Mo(110) (clean surface), Mo(CO)6 adsorbed on a full inhibitor layer of butyltrihydroxysilane (bound by Si(nBu)(OH)3 → SiC4H11O3* + ½ H2; 5.2 per nm²), less one molecule per cell,, 1.54 nm² supercell
functional: transition-state theory on optB88-vdW//r²SCAN+rVV10
remark: not checked against measurements; the reference layer relaxed to a lower form; with estimated vibrations
Arrhenius E_a for molecular desorption at 250 °C: 0.54 eV
common logarithm of k_des in s⁻¹ for the molecularly adsorbed species leaving intact at 150 °C: 10.0
common logarithm of k_des in s⁻¹ for the molecularly adsorbed species leaving intact at 250 °C: 11.2
common logarithm of k_des in s⁻¹ for the molecularly adsorbed species leaving intact at 350 °C: 12.1

Si(110), with one H on each top Si atom, tetrakis(ethylmethylamido)hafnium adsorbed, 1.25 nm² cell, gas at 10 Pa
functional: transition-state theory on r²SCAN+rVV10
remark: not checked against measurements; crowded by its periodic images
log10 of the fractional coverage of physisorbed or chemisorbed intact molecules in equilibrium with the gas at 250 °C, not counting reactions: -8.9